Calculated properties

According to r2SCAN on HSE06 geometries, O on N's site next to interstitial F in wurtzite GaN (P63mc) (charge +1, spin 1/2, about C1 symmetry, nucleus: Ga with 4 N at 1.95 to 1.96 Å, 2.7 Å from the atom with the most spin) (remark: this charge is never the stable one; the isotropic part lacks core polarization; in a test radical the isotropic part was over 25% off the all-electron value) has an isotropic ⁶⁹Ga hyperfine coupling a of -25.5 MHz and an axial ⁶⁹Ga hyperfine coupling b (A∥ = a + 2b) of 0.58 MHz. At the DD-PBE0 on HSE06 geometries level, a substitutional Ni impurity at the Ga site in beta-gallium oxide (C2/m, monoclinic) (charge 0, spin 1/2, on the Ga site with 6 O at a mean 2.00 Å, about C1 symmetry, nucleus: Ga with 6 O at 1.90 to 2.12 Å, 3.04 Å from the atom with the most spin) (remark: the isotropic part lacks core polarization) shows an isotropic ⁶⁹Ga hyperfine coupling a of -12.8 MHz and an axial ⁶⁹Ga hyperfine coupling b (A∥ = a + 2b) of -0.58 MHz.